First-principles data

A neutral H_{i} center in Y3Sc2In2N7 (space group R3m) (42-atom simulation cell) was studied in PBEsol (remark: doubtful), where its net spin magnetic moment per cell equals 0.352 μB and its largest local magnetic moment (spin contribution) equals 0.024 μB.
An Al_{Si} center (next to 2 C) in SnSi3CGe3 (space group Pmm2) (8.33% Al substitution) was studied in OFR2, where its average DOS within approximately ±0.4 eV of the Fermi level equals 0.137 states/eV per atom.
Within WC, a Ta_{Pt} center in moncheite (PtTe2) (1-in-9 replacement) is found to have an average DOS within approximately ±0.4 eV of the Fermi level of 0.445 states/eV per atom.
the (11-20) NaAgCdSe2 surface (space group P3m1) (6.5 Å slab) was studied in PET-MAD-S 1.6 (machine-learned potential), where its surface energy γ equals 0.41 J/m².
Within HSE06, the (110) Ti2CO surface (space group I41/amd) (4.5 Å slab) is found to have a calculated E_gap of 0.00 eV.
Within PBEsol, a neutral V_{Se} center (site 4 of 5) in Pb2Se5 (space group P1) (35-atom simulation cell) is found to have an average DOS within approximately ±0.4 eV of the Fermi level of 0.175 states/eV per atom.
The (100) surface of Ir3Zn7 (space group C2/m) (20.0 Å film) was studied in r2SCAN, where its E_vac − EF equals 4.82 eV.
Within PET-MAD-S 1.6 (machine-learned potential), Mg3Hf2 (space group R-3m) (remark: without LO-TO splitting) is found to have a highest optical phonon frequency at Γ of 247 cm⁻¹.
Within LDA, the (010) Ti2VSi3 surface (space group Amm2) (7.5 Å slab) (remark: doubtful: it includes the strain energy of another functional's geometry) is found to have a surface energy γ of 2.36 J/m².
Within r2SCAN, a Sb_{Te} center in SrCuTeF (space group P4/nmm) (1-in-8 replacement) is found to have a lattice constant a of 4.228 angstrom, a lattice parameter c of 9.276 angstrom, an average nearest-neighbor distance at the 4-coordinate dopant site of 2.569 angstrom and a ΔV_atom/V_atom of 0.215 %.
Ge substituting for C in Hf4SiC2 (space group P21/m) (1 in 8) was studied in PBEsol, where its energy of substitution equals 2.31 eV.
Within HSE06, a S_{I} center in ordered CsBr0.6I0.4 (space group C2/m) (1-in-6 replacement) is found to have a lattice constant a of 19.04 angstrom, a lattice constant b of 5.141 angstrom, a lattice parameter c of 13.66 angstrom, an average nearest-neighbor distance at the 7-coordinate dopant site of 3.931 angstrom and a ΔV_atom/V_atom of -1.476 %.